Within LAK on r2SCAN geometries, a Ga atom (neighbours O at 1.84, 1.84 and 1.85 Å; nearest metal Ga at 2.98 Å; 1.76 Å from the defect) with the most spin in its sphere at an O vacancy (charge +1; the missing O was bonded to 2 Ga and 1 Zn; nearest metals Ga at 1.8 Å, Ga at 1.8 Å, Zn at 2.4 Å, Ga at 3.9 Å and In at 3.9 Å) in amorphous InGaZnO4 (remark: a learned potential made the glass; this form is never the stable one in HSE06) is found to have a s contribution to the local spin moment in the PAW sphere of 0.044 electrons, a p-projected spin density integrated over the atomic PAW sphere of 0.073 electrons and a d-projected spin population within the atomic PAW sphere of 0.011 electrons.
the gas-phase reaction Ca(OtBu)2 → Ca(OtBu) + OtBu was studied in PBE0-D3(BJ), where its length of the Ca-O bond to the dissociating ligand before dissociation equals 2.024 angstrom, its summed Wiberg-Mayer bond order to the departing ligand equals 0.35, its relaxed bond force constant k_relaxed for the bond that dissociates equals 235 N/m, its Bader charge of the leaving ligand in the reactant equals -0.82 e and its ΔE_elec for dissociation into unrelaxed fragments equals 397 kJ mol⁻¹.
Within HSE06 at r2SCAN's lattice, a substitutional Si impurity at the Zr site in monoclinic ZrO2 (#14) (charge 0, C1 symmetry, local vibrational mode: the 2nd highest of 3) (remark: its lab check passed, but had no case like this; the structure may be metastable in r2SCAN) is found to have a harmonic wavenumber of 867 cm-1.
An O atom (bonded to 2 In and 2 Zn; 2.64 Å from the defect) at an O vacancy (charge 0; the missing O was bonded to 3 In and 1 Zn; nearest metals In at 1.8 Å, Zn at 1.8 Å, In at 2.2 Å, In at 2.9 Å and Zn at 3.7 Å) in a-InGaZnO (In:Ga:Zn = 1:1:2) was studied in LAK on r2SCAN geometries (remark: such values missed their lab check; a learned potential made the glass), where its NQCC C_Q for ¹⁷O equals 2.17 MHz.
Within HSE06, Cr diffusing interstitially in ordered Hf0.5Zr0.5O2 (#7) (an ordered alloy, path: the lowest for long-range travel along one line, charge 0) (remark: a change of spin could lower the barrier; a rival form or path lies close; the supercell may bias an open shell's anisotropy; not checked against measurements) is found to have a dE_m/dε for in-plane biaxial strain, (001) plane (ε > 0 in tension) of -211 meV/% and a strain derivative of the migration barrier for uniaxial stress along [100] (tensile strain positive) of -135 meV/%.
Cl substituting for one Rh atom 2.2 Å beneath the stepped Rh(211) surface (off-site relaxation of Cl) was studied in r2SCAN+rVV10 on rescaled rev-vdW-DF2 geometries (remark: the same calculation in rev-vdW-DF2 missed its lab check on pure metals; the slab may have a lower magnetic state; metastable, as the impurity lies over 1 eV lower away from the site), where its formation energy of substitutional Cl on the Rh site relative to HCl(g) − 1/2 H2(g) and Rh(s) equals 2.99 eV and its ΔE_seg (this site minus the equivalent site at 4.5 Å depth) equals -0.63 eV.
The band of the bend of GeH bonded to three Ge (2 modes per cell) at the reacting site before the step GeH4(g) → GeH3* + H* (at two bonded surface atoms (bare Ge and bare Ge)) on Ge(110) with adsorbed H covering the rest of the surface (1.4 nm² supercell) was studied in r2SCAN+rVV10, where its lowest harmonic frequency in the band equals 566 cm-1 and its highest harmonic normal-mode frequency within the band equals 580 cm-1.
the reaction MoH2(Cp)* → MoH2* + (Cp)* on Mo(321) was studied in RPBE//rev-vdW-DF2 (remark: the barrier may be far too high, as the path may not begin at the reactant's lowest pose; DFT didn't follow the whole path), where its barrier height from the adsorbed reactant to the transition state equals 1.20 eV.